Calculated properties

LDA predicts that a two-dimensional structure of monoclinic SnZrS$_2$Se$_2$ (P2/m, no. 10) (2 layers) (remark: doubtful) has a mean density of states in a window of roughly ±0.2 eV centred on E$_F$ of 0.196 states/eV per atom.

r²SCAN gives P$_{\mathrm{O}}$ in rhombohedral RuBiO$_3$ (R3c, no. 161) (16.7% P) a mean density of states in a window of roughly ±0.4 eV centred on E$_F$ of 0.515 states/eV per atom.

TPSS gives orthorhombic Sn$_3$Ni$_2$Pd$_4$ (Amm2, no. 38) a mean density of states in a window of roughly ±0.4 eV centred on E$_F$ of 0.348 states/eV per atom.

LDA gives the (001) surface plane of orthorhombic FeCo (Imma, no. 74) (4.0 Å film) (remark: doubtful: it includes the strain energy of another functional's geometry) a surface formation energy of 3.02 J m-2.